First-principles data

Calculations on the reaction CCHCHCHC* → CHCHCHC* + C* on Al-terminated θ-CuAl2(001) with harmonic transition-state theory on r2SCAN+rVV10//rev-vdW-DF2 (remark: the same calculation in rev-vdW-DF2 missed its lab check on barriers) yield a log10 k$_{fwd}$ (s⁻¹) at 200 °C of -3.0, a log10 k$_{fwd}$ (s⁻¹) at 300 °C of -0.3, a log10 k$_{fwd}$ (s⁻¹) at 400 °C of 1.7 and a log10 k$_{b}$ (s⁻¹ per site, unit coverages) at 300 °C of 5.3.